DFT results

m-ZrO2 (P21/c), coherent with the (011) plane of the polar phase at 0% biaxial strain, in its own most stable orientation / r2SCAN+rVV10 (remark: not checked against measurements) / film energy relative to the polar orthorhombic phase (Pca2_1) film: 65.3 meV per formula unit
antipolar orthorhombic (Pbca) ZrO2 with Y on 12.5% of the cation sites and compensating vacancies on 3.12% of the O sites, clamped to the polar phase's (001) plane at 0% biaxial strain, in its own lowest orientation, one quasi-random Zr28Y4O62 cell / DFT-PBEsol (remark: not checked against measurements; a more distorted form of the stress-free polar phase is lower) / film energy relative to the polar orthorhombic phase (Pca2_1) film: -14.3 meV per formula unit
centrosymmetric orthorhombic (Pbcn) HfO2 with Ba dopants on 6.25% of the metal sites and dopant-compensating vacancies on 3.12% of the O sites, on a (111) polar-phase template at +2% epitaxial strain, in its own energetically favored orientation, one Hf30Ba2O62 quasirandom configuration / HSE06 on r2SCAN+rVV10 geometries (remark: not checked against measurements) / film energy relative to the polar orthorhombic phase (Pca2_1) film: 22.1 meV per formula unit
polar orthorhombic (Pca21) Hf0.5Zr0.5O2 with Sr on 6.25% of the cation sites and compensating vacancies on 3.12% of the O sites, on a (111) polar-phase template at -2% epitaxial strain, in its own energetically favored orientation, one Hf15Zr15Sr2O62 quasirandom configuration / DFT-PBEsol (remark: not checked against measurements) / film energy relative to the polar orthorhombic phase (Pca2_1) film: 0.0 meV per formula unit